First-principles data

Formula; Space group; Method; Remark; Energy relative to the composition-weighted average of Ga4NAs3 and In4NAs3 in their Cm forms [meV per atom]
In3GaNAs3; Cm; HSE06; doubtful: the cell and its end members may not have kept one structure; 82.10